LaRuSb (P213)
functional: r2SCAN
total magnetic moment per atom: 0.00 μ_B/atom